Within DFT (r2SCAN), tetragonal intermetallic Ag₄Zn in I4/m, #87 is found to have an imaginary part of the interband dielectric function at 0.5 eV of 38, an imaginary part of the interband dielectric function at 0.75 eV of 7.6, an imaginary part of the interband dielectric function at 1 eV of 2.9, an imaginary part of the interband dielectric function at 1.25 eV of 1.4, an imaginary part of the interband dielectric function at 1.5 eV of 0.86 and an imaginary part of the interband dielectric function at 2 eV of 0.59. orthorhombic intermetallic ZrPdAl₂ in Pnma, #62 was studied in DFT (r2SCAN), where its imaginary part of the interband dielectric function at 3 eV equals 14 and its imaginary part of the interband dielectric function at 5 eV equals 10. orthorhombic niobium chromium boride NbCrB₄ in Immm, #71 was studied in DFT (r2SCAN), where its imaginary part of the interband dielectric function at 0.5 eV equals 67, its imaginary part of the interband dielectric function at 0.75 eV equals 69, its imaginary part of the interband dielectric function at 1 eV equals 58, its imaginary part of the interband dielectric function at 1.25 eV equals 42, its imaginary part of the interband dielectric function at 1.5 eV equals 34 and its imaginary part of the interband dielectric function at 2 eV equals 22. orthorhombic copper phosphide CuP in Cmcm, #63 was studied in DFT (r2SCAN), where its imaginary part of the interband dielectric function at 3 eV equals 8.7 and its imaginary part of the interband dielectric function at 5 eV equals 13. Within DFT (r2SCAN), tetragonal intermetallic NbFeRh₆ in P4/mmm, #123 is found to have an imaginary part of the interband dielectric function at 3 eV of 26 and an imaginary part of the interband dielectric function at 5 eV of 6.4. Within DFT (r2SCAN), hexagonal europium zinc silicide EuZnSi in P6₃/mmc, #194 is found to have an imaginary part of the interband dielectric function at 3 eV of 8.4 and an imaginary part of the interband dielectric function at 5 eV of 8.4. rhombohedral intermetallic CaY in R3̄m, #166 was studied in DFT (r2SCAN), where its imaginary part of the interband dielectric function at 0.5 eV equals 44, its imaginary part of the interband dielectric function at 0.75 eV equals 32, its imaginary part of the interband dielectric function at 1 eV equals 28, its imaginary part of the interband dielectric function at 1.25 eV equals 25, its imaginary part of the interband dielectric function at 1.5 eV equals 19 and its imaginary part of the interband dielectric function at 2 eV equals 13. Within DFT (r2SCAN), tetragonal intermetallic V₄WMn₅ in P4/mmm, #123 is found to have an imaginary part of the interband dielectric function at 3 eV of 23 and an imaginary part of the interband dielectric function at 5 eV of 11. Ag4GeSb3Te8 in R-3m was studied in r2SCAN+rVV10, where its imaginary part of the interband dielectric function at 3 eV equals 17 and its imaginary part of the interband dielectric function at 5 eV equals 2.0. Within DFT (r2SCAN), hexagonal intermetallic Au₆Ga₂Al in P6̄2m, #189 is found to have an imaginary part of the interband dielectric function at 3 eV of 5.8 and an imaginary part of the interband dielectric function at 5 eV of 4.2. Within DFT (r2SCAN), tetragonal intermetallic Mg₄Pd₃Zn in P4/mmm, #123 is found to have an imaginary part of the interband dielectric function at 3 eV of 5.2 and an imaginary part of the interband dielectric function at 5 eV of 3.5. Ba2IrIn6 in P-3m1 was studied in DFT (r2SCAN), where its imaginary part of the interband dielectric function at 3 eV equals 11 and its imaginary part of the interband dielectric function at 5 eV equals 5.3. Within DFT (r2SCAN), orthorhombic zirconium copper nitride Zr₂CuN in Cmcm, #63 is found to have an imaginary part of the interband dielectric function at 3 eV of 10 and an imaginary part of the interband dielectric function at 5 eV of 8.5. Within r2SCAN+rVV10, Y5Ru2Te2 in Cmce is found to have an imaginary part of the interband dielectric function at 3 eV of 13 and an imaginary part of the interband dielectric function at 5 eV of 9.2. tetragonal intermetallic Sr₂AgZn₄Al₃ in P4̄m2, #115 was studied in DFT (r2SCAN), where its imaginary part of the interband dielectric function at 0.5 eV equals 84, its imaginary part of the interband dielectric function at 0.75 eV equals 42, its imaginary part of the interband dielectric function at 1 eV equals 27, its imaginary part of the interband dielectric function at 1.25 eV equals 21, its imaginary part of the interband dielectric function at 1.5 eV equals 20 and its imaginary part of the interband dielectric function at 2 eV equals 16. Within r2SCAN+rVV10, monoclinic strontium calcium nitride SrCaN in C2/m, #12 is found to have an imaginary part of the interband dielectric function at 0.5 eV of 0.26, an imaginary part of the interband dielectric function at 0.75 eV of 0.14, an imaginary part of the interband dielectric function at 1 eV of 0.21, an imaginary part of the interband dielectric function at 1.25 eV of 0.16, an imaginary part of the interband dielectric function at 1.5 eV of 0.28 and an imaginary part of the interband dielectric function at 2 eV of 3.5. orthorhombic intermetallic W₃Rh₃Pt₂ in Pmmm, #47 was studied in DFT (r2SCAN), where its imaginary part of the interband dielectric function at 3 eV equals 24 and its imaginary part of the interband dielectric function at 5 eV equals 11. Within DFT (r2SCAN), monoclinic intermetallic Ag₅In₂Ga₄ in C2/m, #12 is found to have an imaginary part of the interband dielectric function at 0.5 eV of 111, an imaginary part of the interband dielectric function at 0.75 eV of 80, an imaginary part of the interband dielectric function at 1 eV of 70, an imaginary part of the interband dielectric function at 1.25 eV of 60, an imaginary part of the interband dielectric function at 1.5 eV of 36 and an imaginary part of the interband dielectric function at 2 eV of 21. Within DFT (r2SCAN), cubic barium rhodium zirconium oxide Ba₂RhZrO₆ in Fm3̄m, #225 is found to have an imaginary part of the interband dielectric function at 0.5 eV of 0.95, an imaginary part of the interband dielectric function at 0.75 eV of 0.19, an imaginary part of the interband dielectric function at 1 eV of 0.05, an imaginary part of the interband dielectric function at 1.25 eV of 0.04, an imaginary part of the interband dielectric function at 1.5 eV of 0.15 and an imaginary part of the interband dielectric function at 2 eV of 1.4. tetragonal holmium nickel germanide HoNi₂Ge₂ in I4/mmm, #139 was studied in DFT (r2SCAN), where its imaginary part of the interband dielectric function at 3 eV equals 9.8 and its imaginary part of the interband dielectric function at 5 eV equals 9.0. tetragonal intermetallic SrIrZn₂Ga in P4/mmm, #123 was studied in DFT (r2SCAN), where its imaginary part of the interband dielectric function at 3 eV equals 15 and its imaginary part of the interband dielectric function at 5 eV equals 9.1. Within DFT (r2SCAN), orthorhombic intermetallic WRhPt in Imm2, #44 is found to have an imaginary part of the interband dielectric function at 3 eV of 36 and an imaginary part of the interband dielectric function at 5 eV of 9.5. monoclinic intermetallic Sc₃Au₄Ga₂ in C2/m, #12 was studied in DFT (r2SCAN), where its imaginary part of the interband dielectric function at 3 eV equals 12 and its imaginary part of the interband dielectric function at 5 eV equals 8.6. Within DFT (r2SCAN), orthorhombic calcium germanide Ca₂Ge₃ in Cmcm, #63 is found to have an imaginary part of the interband dielectric function at 3 eV of 14 and an imaginary part of the interband dielectric function at 5 eV of 7.0. orthorhombic intermetallic Mg₅Pd₆Sn in Cmmm, #65 was studied in DFT (r2SCAN), where its imaginary part of the interband dielectric function at 0.5 eV equals 84, its imaginary part of the interband dielectric function at 0.75 eV equals 37, its imaginary part of the interband dielectric function at 1 eV equals 16, its imaginary part of the interband dielectric function at 1.25 eV equals 8.9, its imaginary part of the interband dielectric function at 1.5 eV equals 5.8 and its imaginary part of the interband dielectric function at 2 eV equals 5.7. Within DFT (r2SCAN), YMgRh in Pnma is found to have an imaginary part of the interband dielectric function at 3 eV of 13 and an imaginary part of the interband dielectric function at 5 eV of 4.7. rhombohedral strontium iridium silicide SrIr₃Si₇ in R3̄c, #167 was studied in DFT (r2SCAN), where its imaginary part of the interband dielectric function at 3 eV equals 20 and its imaginary part of the interband dielectric function at 5 eV equals 17. Within DFT (r2SCAN), tetragonal intermetallic Cr₂CoRh in I4/mmm, #139 is found to have an imaginary part of the interband dielectric function at 3 eV of 26 and an imaginary part of the interband dielectric function at 5 eV of 7.9. Within DFT (r2SCAN), monoclinic NiZr₂GeSi in C2/m, #12 is found to have an imaginary part of the interband dielectric function at 0.5 eV of 50, an imaginary part of the interband dielectric function at 0.75 eV of 34, an imaginary part of the interband dielectric function at 1 eV of 27, an imaginary part of the interband dielectric function at 1.25 eV of 23, an imaginary part of the interband dielectric function at 1.5 eV of 23 and an imaginary part of the interband dielectric function at 2 eV of 19. tetragonal intermetallic MoFeRhPt in I4̄m2, #119 was studied in DFT (r2SCAN), where its imaginary part of the interband dielectric function at 0.5 eV equals 37, its imaginary part of the interband dielectric function at 0.75 eV equals 31, its imaginary part of the interband dielectric function at 1 eV equals 36, its imaginary part of the interband dielectric function at 1.25 eV equals 43, its imaginary part of the interband dielectric function at 1.5 eV equals 44 and its imaginary part of the interband dielectric function at 2 eV equals 37. Within DFT (r2SCAN), Sc6Mg5Ag in Cmmm is found to have an imaginary part of the interband dielectric function at 3 eV of 6.5 and an imaginary part of the interband dielectric function at 5 eV of 6.2. hexagonal intermetallic CoNi₃ in P6₃/mmc, #194 was studied in DFT (r2SCAN), where its imaginary part of the interband dielectric function at 3 eV equals 11 and its imaginary part of the interband dielectric function at 5 eV equals 3.8.